First-principles data

With PBEsol ΔSCF on r²SCAN+rVV10 geometries, we obtain for a surface Ru atom (bonded to 9 Ru, and to 2 C of the adsorbate; 1.2 Å below the adsorbate-free surface's top heavy atom) beside the adsorbed product of the step RuCp2 → C10H9Ru* + H* (RuCp2 dissociates at a C-H bond of a ring) on Ru(0001) with a quarter monolayer of atomic oxygen adsorbed at hcp hollows in a (2×2) arrangement (θ = 0.99 nm⁻²) (remark: its lab check passed, but had no case like this; the product may have lower forms) an EB(Ru 3d5/2) (EF = 0, calibrated to one experimental line) of 279.63 eV and a ΔEB(Ru 3d5/2) relative to the substrate line of -0.36 eV.